DFT-r2SCAN gives the point defect Ir_Si in beta-SiC (net spin moment: 0 μB for charge +1, 1 μB for charge 0) a mass-weighted displacement ΔQ between the charge states (+1/0) of 0.64 amu^½ Å and a largest displacement of an atom between the charge states (+1/0) of 0.05 Å.